{"formula": "pristine α-Al₂O₃(0001)", "case": "Ti atom (bonded to 4 Br, and to 3 O of the surface) of intact adsorbed TiBr4, adsorbed at an areal density of 0.73/nm²", "xc": "r2SCAN+rVV10", "remark": "partly dissociated, with a bond stretched by over 18%", "shortest Ti–Br bond length [Å]": 2.46, "distance from Ti to its farthest bonded Br neighbor [Å]": 2.82, "distance from Ti to the nearest surface O atom [Å]": 1.97, "largest Ti(adsorbate)–O(surface) bond distance [Å]": 2.19, "height above the topmost non-hydrogen atom of the adsorbate-free surface [Å]": 1.4}